compound; symmetry; system; method; remark; result
TaPd3 (100); P21/m, #11; 9.5 Å film; HISS; -; calculated band gap 0.00 eV
ZrAu (101); P4/nmm, #129; 12.2 Å film; MS-PBEl; -; density of states within about 0.2 eV of the Fermi level 0.724 states/eV per atom
InGa3As4; P3m1; neutral In vacancy, 32-atom cell, from the pure elements; PBEsol; doubtful; formation energy 2.32 eV
ordered In0.5Ga2.5NAs2; Pm, #6; substitutional selenium on the arsenic site (site 3 of 4), 1 in 8; PBEsol+D3(BJ); doubtful: it includes the strain energy of another functional's geometry; substitution energy -0.42 eV
Mg2Ni3As; P63/mmc, #194; substitutional indium on the magnesium site, 1 in 12; mBEEF; -; density of states within about 0.4 eV of the Fermi level 0.475 states/eV per atom
InPbClI2; -; Te substituting for I in a sheet, 25% Te; sX-LDA; doubtful; "calculated widest gap near the Fermi level 0.637 eV; net spin moment of the cell 0.333 μB; largest spin moment on one atom 0.104 μB"
HfZr6N7; C2/m, #12; neutral interstitial oxygen atom, 28-atom cell; PBEsol; -; density of states within about 0.4 eV of the Fermi level 0.278 states/eV per atom
Cu3Al (11-20); P3m1, #156; 5.3 Å film; rev-vdW-DF2; doubtful: it includes the strain energy of another functional's geometry; surface energy 1.51 J/m2
NiAgCu2 (11-20); R3m, #160; 3.9 Å film; HISS; -; "density of states within about 0.2 eV of the Fermi level 0.237 states/eV per atom; spin polarisation near the Fermi level -3.57 %; largest spin moment on one atom 0.995 μB"
InAl7PAs7; Cm; -; r2SCAN; -; "lattice constant a 13.96 Å; lattice constant b 8.059 Å; lattice constant c 6.992 Å"
Ti5WMn4; P4/mmm; (110) surface, 8.4 Å film; MACE-MPA-0 (machine-learned potential); -; surface energy 2.22 J/m2
Sc2PtPdGa4 (010); Amm2, #38; 4.2 Å film; HSE06; doubtful: it includes the strain energy of another functional's geometry; surface energy 1.49 J/m2
Mg3RhCu2In3; -; (10-10) film, about 13 Å thick (on the ordered crystal's own axes), with Hg for the outermost In; r2SCAN; -; work function 4.12 eV
ordered Mg2In2.5Ga0.5; P-1, #2; neutral indium-on-magnesium antisite defect (next to 1 Ga, 8 In and 3 Mg), 30-atom cell, from the pure elements; PBEsol; -; formation energy 0.28 eV
MgGa2SnN4; Pm, #6; neutral magnesium vacancy defect, 32-atom cell; AM05; -; calculated gap between filled and empty levels 0.128 eV
TiPo (10-10); P63/mmc, #194; 6.5 Å film; HSE06; -; density of states within about 0.2 eV of the Fermi level 0.302 states/eV per atom
Zr2Nb2CN; P4mm, #99; substitutional hafnium on the zirconium site (next to 1 N), 12.5% Hf; r2SCAN+SOC; -; density of states within about 0.4 eV of the Fermi level 0.638 states/eV per atom
thortveitite-type Sc2Ge2O7; C2/m; (110) surface, 10.3 Å film; HSEsol; doubtful: it includes the strain energy of another functional's geometry; surface energy 1.01 J/m2
WRh2; Fmmm, #69; -; r2SCAN; -; density of states within about 0.4 eV of the Fermi level 0.737 states/eV per atom
Hf5AlPb2; I4/mcm; (101) surface, 9.8 Å film; r2SCAN; -; surface energy 1.63 J/m2
Co5Ga6; C2/m, #12; -; HSE12s; -; density of states within about 0.4 eV of the Fermi level 0.278 states/eV per atom
Rh2Co; -; (0001) film, about 13 Å thick ({111} on the underlying cubic axes), with Ru for the outermost Rh; PBEsol; -; "mean distance to the nearest neighbour 2.541 Å; height between the outermost atoms 10.33 Å; distance from a replaced site to the nearest atom of the rest of the film 2.615 Å"
SrPdSb (100); I41md, #109; 9.0 Å film; r2SCAN; -; work function 3.54 eV
BaScV2O8; P-3m1, #164; neutral scandium-on-vanadium antisite defect, 36-atom cell; PBEsol; -; "density of states within about 0.4 eV of the Fermi level 0.597 states/eV per atom; spin polarisation near the Fermi level -45.38 %; net spin moment of the cell 4.957 μB; largest spin moment on one atom 1.025 μB"